First-principles data

When AlGaN₂ (space group P4/mmm) (+0.5% [110] uniaxial strain) is calculated with PBEsol, the elastic strain energy is 0.182 meV per atom and the uniaxial tensile stress (negative in compression) is 1.405 GPa. We ran SevenNet-0 (machine-learned potential) on Rh₂NiCu₂Al₅ (space group C2/m) (+1.6% [010] uniaxial strain) and found that its elastic strain energy is 1.213 meV per atom and its uniaxial tensile stress (negative in compression) is 1.727 GPa.